Q: What does DFT (PBEsol) give for La2YC3O9F3 (space group Amm2) (remark: doubtful)?
A: The average electron effective mass is 9.22 m₀.

Q: What does WC give for Sr4CaTe5 (space group I4/mmm) (remark: doubtful)?
A: The average electron effective mass is 0.35 m₀.

Q: What does BLYP give for K2GaH5 (potassium gallium hydride) (space group P4/mmm)?
A: The average electron effective mass is 0.42 m₀.

Task: estimate the LDA (VWN) result for LiZrRuAs (lithium zirconium ruthenium arsenide) (space group F-43m).
Answer: average electron effective mass 0.30 m₀

Task: estimate the rSCAN result for Al6P5As (space group P-4m2).
Answer: average electron effective mass 0.32 m₀

Task: estimate the DFT (PBEsol) result for BaMgSbH (space group P3m1).
Answer: average electron effective mass 0.26 m₀

Task: estimate the DFT-LDA result for Na3AuI2 (sodium gold iodide) (space group I4/mmm).
Answer: average electron effective mass 0.54 m₀

Q: What does DFT (PBEsol) give for BaCa2Sb2 (space group P-3m1)?
A: The average electron effective mass is 0.50 m₀.

Q: What does DFT (PBEsol) give for LaAsS2 (space group Cm)?
A: The average electron effective mass is 0.60 m₀.

Task: estimate the MS-B86bl result for AgAlSiSe4 (space group I-4).
Answer: average electron effective mass 0.22 m₀

Q: What does r²SCAN+D3(BJ)-ATM give for MgB2Se2S2 (space group Cm)?
A: The average electron effective mass is 0.55 m₀.

Task: estimate the HSE06 hybrid DFT result for CdBe5S4Te2 (space group P3m1).
Answer: average electron effective mass 0.48 m₀

Task: estimate the r²SCAN+D3(BJ) result for Ca2LaTaO6 (calcium lanthanum tantalum oxide) (space group C2/m).
Answer: average electron effective mass 0.81 m₀

Task: estimate the DFT (PBEsol) result for Zn2GeSiP4 (space group I-4).
Answer: average electron effective mass 0.48 m₀

Task: estimate the DFT (PBEsol) result for Hf2TiS3Se3 (space group R3) (remark: doubtful: the gap is so narrow that the bands may be inverted).
Answer: average electron effective mass 0.57 m₀

Q: What does r2SCAN meta-GGA give for Ba5SnS6 (barium tin sulfide) (space group C2/m) (remark: doubtful)?
A: The average electron effective mass is 0.47 m₀.